Sc3ZnAl3Ge2 [P-62m] / MACE-MPA-0 (machine-learned potential) / bulk modulus: 90 GPa
Sn2GeSi3N8 [Cc, #9] / r2SCAN meta-GGA / density: 4.743 g/cm³ / mean distance to the nearest neighbour: 1.780 Å / lattice constant a: 8.336 Å / lattice constant b: 14.32 Å / lattice constant c: 5.942 Å / β of the conventional cell: 91.48 °
CaMg2Pd9 [P4/mmm, #123], Mg-site Pb (PbMg), 1 in every 4 substituted / DFT-LDA / density of states within about 0.4 eV of the Fermi level: 0.819 states/eV per atom
ordered Sn0.25Ge0.75(100) slab [C2, #5], H-terminated 16.7 Å slab / BEEF-vdW / ionization potential: 4.6 eV